gallium arsenide in F-43m, substitutional C on the Ga site at the Ga-core 90° Shockley partial, Burgers vector 1/6⟨112⟩, line along ⟨110⟩, glide plane (111), core structure: glide set, with the double-period reconstruction, one defect per 16.0 Å of line; r²SCAN; nearest-neighbor distance of C in bulk, q = +1 2.11 Å; Löwdin atomic charge on C in the bulk (q = +1) -0.46 e